{"compound": "BeO", "space_group": "P42/mnm", "system": "holes", "method": "HSE06+SOC", "thermopower S with 1e+18 carriers/cm³ at 900 K [μV K⁻¹]": 794, "thermopower S with 1e+19 carriers/cm³ at 900 K [μV K⁻¹]": 596, "thermopower S with 1e+20 carriers/cm³ at 900 K [μV K⁻¹]": 398, "thermopower S with 1e+21 carriers/cm³ at 900 K [μV K⁻¹]": 208}
{"compound": "MoAg3O3F3", "space_group": "R3", "system": "mobile electrons", "method": "r2SCAN+SOC", "thermopower S with 1e+18 carriers/cm³ at 300 K [μV K⁻¹]": -606, "thermopower S with 1e+19 carriers/cm³ at 300 K [μV K⁻¹]": -408, "thermopower S with 1e+20 carriers/cm³ at 300 K [μV K⁻¹]": -214, "thermopower S with 1e+21 carriers/cm³ at 300 K [μV K⁻¹]": -50}
{"compound": "α-calcium diphosphate", "method": "DFT (r2SCAN)", "largest phonon frequency in the Brillouin zone [1/cm]": 1218, "zone-center wavenumber νLO of the highest longitudinal mode [1/cm]": 1218}
{"compound": "TaMnP", "space_group": "Pnma", "method": "DFT (r2SCAN)", "RMS atomic displacement (Ta, a axis, 298 K) [Å]": 0.056, "√⟨u_b²⟩ of Ta at 298 K [Å]": 0.061, "298 K rms displacement ⟨u_c²⟩^(1/2) of tantalum atoms [Å]": 0.056, "RMS atomic displacement (Mn, a axis, 298 K) [Å]": 0.058, "√⟨u_b²⟩ of Mn at 298 K [Å]": 0.065, "298 K rms displacement ⟨u_c²⟩^(1/2) of manganese atoms [Å]": 0.057}
{"compound": "BaCoSe2O6", "space_group": "Pnma", "method": "hybrid DFT (HSE06)", "electronic contribution to the dielectric constant": 3.34, "refractive index": 1.83, "birefringence δ": 0.099, "sub-gap reflectivity R": 0.086, "αe [Å³ per formula unit]": 15.8}
{"compound": "Cs4CdNi3F12", "space_group": "R-3m", "method": "hybrid DFT (HSE06)", "electronic contribution to the dielectric constant": 2.40, "refractive index": 1.55, "birefringence δ": 0.011, "sub-gap reflectivity R": 0.047, "αe [Å³ per formula unit]": 25.4}
{"compound": "Ba2As6O11", "space_group": "P1", "system": "holes", "method": "HSE06+SOC", "maximum PF/τ at 300 K [×10¹⁰ W/(m K² s)]": 5.6, "maximum PF/τ at 600 K [×10¹⁰ W/(m K² s)]": 6.7, "maximum PF/τ at 900 K [×10¹⁰ W/(m K² s)]": 7.0}
{"compound": "Mn4Mg3O7", "space_group": "Immm", "method": "r2SCAN+U and HSE06", "total (electronic + ionic) dielectric constant": 15.7}
{"compound": "Ho2ZnS4", "space_group": "Pnma", "method": "DFT (r2SCAN)", "closest Zn–S contact distance [Å]": 2.28, "closest Ho–S contact distance [Å]": 2.70}
{"compound": "ZnCd2MgSe4", "space_group": "I-4", "method": "r2SCAN+rVV10", "298 K rms displacement ⟨u_c²⟩^(1/2) of magnesium atoms [Å]": 0.123, "r.m.s. amplitude of thermal vibration of Mg transverse to the c-axis at T = 298 K [Å]": 0.125, "298 K rms displacement ⟨u_c²⟩^(1/2) of cadmium atoms [Å]": 0.138, "r.m.s. amplitude of thermal vibration of Cd transverse to the c-axis at T = 298 K [Å]": 0.135, "298 K rms displacement ⟨u_c²⟩^(1/2) of zinc atoms [Å]": 0.124, "r.m.s. amplitude of thermal vibration of Zn transverse to the c-axis at T = 298 K [Å]": 0.126}
{"compound": "Mg2HgZnSe4", "space_group": "I-42m", "method": "r2SCAN and r2SCAN+rVV10", "total (electronic + ionic) dielectric constant": 10.0}
{"compound": "Ir2LaB2C", "space_group": "I4/mmm", "method": "DFT (r2SCAN)", "avg. on-site spring constant k of La [N/m]": 118, "avg. on-site spring constant k of Ir [N/m]": 244, "avg. on-site spring constant k of B [N/m]": 208, "avg. on-site spring constant k of C [N/m]": 313}
{"compound": "In3Au3Sr", "space_group": "Pmmn", "method": "DFT (r2SCAN)", "largest phonon frequency in the Brillouin zone [1/cm]": 160, "mean phonon frequency [1/cm]": 89, "first-moment Debye temperature [K]": 171, "largest phonon band gap [1/cm]": 0, "ZPE [meV atom⁻¹]": 16.5, "specific heat capacity at constant volume cV (T = 298 K) [J/(g K)]": 0.168}
{"compound": "BeCu2SiTe4", "space_group": "I-42m", "method": "HSE06+SOC", "undoped Seebeck coefficient at 300 K [μV K⁻¹]": -118, "undoped Seebeck coefficient at 600 K [μV K⁻¹]": -97, "undoped Seebeck coefficient at 900 K [μV K⁻¹]": -49}
{"compound": "stannite copper zinc silicon sulfide", "space_group": "I-42m", "method": "DFT (r2SCAN)", "average frequency weighted by the Cu partial VDOS [1/cm]": 121, "average frequency weighted by the Zn partial VDOS [1/cm]": 141, "average frequency weighted by the Si partial VDOS [1/cm]": 377, "average frequency weighted by the S partial VDOS [1/cm]": 287}
{"compound": "Cu2BaP4", "space_group": "Fddd", "method": "r2SCAN+SOC", "remark": "The undoped crystal's own electrons and holes change the coefficient by 10 μV/K or more up to 10²¹ per cm³ at 300 K, up to 10²¹ at 600 K and up to 10²¹ at 900 K, and the second set's often at heavier doping and lower temperature too. Those values, of which some even have their sign reversed, hang on the overlap, and on giving electrons and holes the same relaxation time. r2SCAN can close a real gap. HSE06 gives these bands no gap", "intrinsic σ/τ at 300 K [×10¹⁸ per Ω m s]": 43, "intrinsic σ/τ at 600 K [×10¹⁸ per Ω m s]": 46, "intrinsic σ/τ at 900 K [×10¹⁸ per Ω m s]": 50}
{"compound": "CsTiI3", "space_group": "C2/c", "method": "r2SCAN+U+rVV10", "remark": "without LO-TO splitting", "highest Γ-point phonon frequency [1/cm]": 206}
{"compound": "PdY3", "space_group": "Pnma", "method": "DFT (r2SCAN)", "pressure coefficient of the highest-frequency mode [cm-1/GPa]": 4.6, "Grüneisen parameter of the highest-frequency mode": 1.50, "minimum Grüneisen coefficient of vibrational modes with wavenumbers of at least 50 cm-1": 0.0, "modulus of volume elasticity [GPa]": 53}
{"compound": "lithium nitrate", "space_group": "R-3c", "system": "T = 300 K", "method": "DFT (r2SCAN)", "median mean free path (MFP) of heat-conducting phonons [nm]": 4.7, "median vg of heat-carrying phonons [km s⁻¹]": 3.2, "median lifetime of the phonons responsible for heat conduction [ps]": 1.5}
{"compound": "tantalum hemicarbide", "space_group": "Pnnm", "method": "DFT (r2SCAN)", "superconducting Tc (mu* = 0.10) [K]": 0.00, "superconducting Tc (mu* = 0.16) [K]": 0.00}
{"compound": "PbPd2Tb2", "space_group": "P4/mbm", "method": "DFT (r2SCAN)", "√⟨u²⟩ per Cartesian component for Tb at 0 K [Å]": 0.037, "√⟨u²⟩ per Cartesian component for Pd at 0 K [Å]": 0.043, "√⟨u²⟩ per Cartesian component for Pb at 0 K [Å]": 0.036}
{"compound": "lanthanum triiodide", "space_group": "Cmcm", "method": "r2SCAN+rVV10", "vibrational free energy F_vib at T = 50 K [meV atom⁻¹]": 14, "vibrational free energy F_vib at T = 100 K [meV atom⁻¹]": 5, "vibrational free energy F_vib at T = 200 K [meV atom⁻¹]": -29, "vibrational free energy F_vib at T = 298 K [meV atom⁻¹]": -74, "vibrational free energy F_vib at T = 600 K [meV atom⁻¹]": -259, "vibrational free energy F_vib at T = 1000 K [meV atom⁻¹]": -564}
{"compound": "silver bismuth disulfide", "space_group": "R-3m", "system": "mobile electrons", "method": "r2SCAN+SOC", "remark": "The undoped crystal's own electrons and holes change the coefficient by 10 μV/K or more up to 10¹⁹ per cm³ at 600 K and up to 10²⁰ at 900 K, and the second set's often at heavier doping and lower temperature too. Those values, of which some even have their sign reversed, hang on the gap, and on giving electrons and holes the same relaxation time. r2SCAN usually makes a gap too narrow. HSE06 gives these bands a gap of 0.67 eV", "thermopower S with 1e+18 carriers/cm³ at 900 K [μV K⁻¹]": 127, "thermopower S with 1e+19 carriers/cm³ at 900 K [μV K⁻¹]": 24, "thermopower S with 1e+20 carriers/cm³ at 900 K [μV K⁻¹]": -180, "thermopower S with 1e+21 carriers/cm³ at 900 K [μV K⁻¹]": -95}
{"compound": "wurtzite beryllium telluride", "system": "mobile electrons", "method": "HSE06+SOC", "maximum S²σ/τ at 300 K for abs(S) ≥ 100 μV/K [×10¹⁰ W/(m K² s)]": 44}